Task: estimate the DFT (r2SCAN) result for a Zn atom (neighbours O at 1.96, 2.00, 2.01 and 2.06 Å; nearest metal In at 3.00 Å; 5.05 Å from the defect) at an O vacancy holding one H (charge 0; as H on metal; the missing O was bonded to 2 In and 1 Ga; nearest metals Ga at 1.9 Å, In at 2.3 Å, In at 2.4 Å, In at 2.9 Å and Ga at 3.2 Å) in InGaZnO4 (amorphous, low density, 5.24 g/cm³) (remark: not checked against measurements; a learned potential made the glass; the isotropic part lacks core polarization; this form is never the stable one in HSE06).
Answer: Fermi contact term a_iso for ⁶⁷Zn 30.8 MHz, ⁶⁷Zn hyperfine principal value (smallest in magnitude) 29.6 MHz, ⁶⁷Zn hyperfine principal value (intermediate in magnitude) 29.9 MHz and largest-magnitude principal value of the ⁶⁷Zn hyperfine tensor 33.1 MHz